{"formula": "α-Al2O3", "case": "C(Al), charge -1, atom: Al with 6 O at 1.87 to 2.18 Å and 1 C at 2.10 Å, 2.1 Å from the defect", "xc": "HSE06 ΔSCF on r2SCAN geometries", "remark": "such values missed their lab check, which had only other elements", "core-level Al 2p binding-energy shift (relative to the perfect crystal) [eV]": -0.38}
{"formula": "w-AlN", "case": "Sb(N), charge 0, atom: Al with 3 N at 1.87 Å and 1 Sb at 2.36 Å, 2.4 Å from the defect", "xc": "HSE06 ΔSCF on r2SCAN geometries", "remark": "such values missed their lab check, which had only other elements", "core-level Al 2p binding-energy shift (relative to the perfect crystal) [eV]": -0.57}
{"formula": "Al2O3/GaN(0001)", "case": "Al atom (bonded to 4 O at 1.74 to 1.85 Å; 2.1 Å from the defect's centre; 4.1 Å into the amorphous Al2O3 from the interface at the Ga face (0001) of GaN) at an O vacancy (charge +2; 3.6 Å into the amorphous Al2O3 from the interface at the Ga face (0001) of GaN) in a stack", "xc": "r2SCAN ΔSCF on HSE06 geometries", "remark": "atoms' shifts narrowly missed their lab check; one small model of the interface; the glass has partly ordered; includes a wider rearrangement of the stack; the frozen core made Al's shifts 12% off in test molecules", "core-level Al 2p binding-energy shift (relative to the mean line inside the amorphous Al2O3 without the defect) [eV]": 1.26}
{"formula": "wurtzite GaN", "case": "(F(N)–Al(Ga)) defect complex, charge +2, atom: Al with 3 N at 1.85 to 1.86 Å and 1 F at 1.88 Å, part of the defect", "xc": "PBEsol ΔSCF on r2SCAN geometries", "remark": "such values missed their lab check, which had only other elements", "core-level Al 2p binding-energy shift (relative to Al on Ga's site at charge 0) [eV]": 1.47}
{"formula": "rhombohedral perovskite AlLaO3", "case": "Ge(Al), charge +1, atom: Al with 6 O at 1.89 to 1.94 Å, 3.8 Å from the defect", "xc": "PBEsol ΔSCF on r2SCAN geometries", "remark": "such values missed their lab check, which had only other elements", "core-level Al 2p binding-energy shift (relative to the perfect crystal) [eV]": 0.18}
{"formula": "cubic AlAs", "case": "(V(As)–V(Al)) defect complex, charge -2, atom: Al with 4 As at 2.40 to 2.50 Å, 3.9 Å from the defect", "xc": "HSE06 ΔSCF on r2SCAN geometries", "remark": "such values missed their lab check, which had only other elements", "core-level Al 2p binding-energy shift (relative to the perfect crystal) [eV]": -0.83}
{"formula": "amorphous HfO2 on amorphous Al2O3", "case": "Al atom (bonded to 4 O at 1.75 to 1.80 Å; 1.6 Å from the defect's centre; 0.9 Å into the amorphous Al2O3 from the interface) at an O vacancy (charge +2; 1.0 Å into the amorphous Al2O3 from the interface) in a stack", "xc": "PBEsol ΔSCF on HSE06 geometries", "remark": "atoms' shifts narrowly missed their lab check; one small model of the interface; includes a wider rearrangement of the stack; the frozen core made Al's shifts 12% off in test molecules", "core-level Al 2p binding-energy shift (relative to the mean line inside the amorphous Al2O3 without the defect) [eV]": 0.49, "initial-state part of the Al 2p shift (relative to the mean line inside the amorphous Al2O3 without the defect) [eV]": 0.67, "final-state (screening) part of the Al 2p shift (relative to the mean line inside the amorphous Al2O3 without the defect) [eV]": -0.18}
{"formula": "bilayer of a-Al2O3 on top of a-Si3N4", "case": "Al atom (bonded to 5 O at 1.77 to 1.93 Å; 1.4 Å into the amorphous Al2O3 from the interface) in a stack", "xc": "HSE06 ΔSCF", "remark": "atoms' shifts narrowly missed their lab check; one small model of the interface; the frozen core made Al's shifts 12% off in test molecules", "core-level Al 2p binding-energy shift (relative to the mean line inside the amorphous Al2O3) [eV]": -0.69}